## Nb2S3Se (P3m1), neutral Se vacancy, 24-atom cell, from the pure elements
LDA results
remark: doubtful: it includes the strain energy of another functional's geometry
ΔE<sub>f</sub>: 2.09 eV

## platinum disulfide (P-3m1, trigonal), 2D form, layer number N = 1
SevenNet-0+D3(BJ) (machine-learned potential) results
formation energy: -0.30 eV atom⁻¹

## TaNbWC<sub>3</sub> (I4mm, tetragonal), (110) surface, 6.6 Å thick film
LDA results
surface energy per unit area: 1.82 J/m^2

## ordered InAs<sub>0.5</sub>Sb<sub>0.5</sub> (P3m1, trigonal)
PBE results
atomic volume: 33.0 Å^3/atom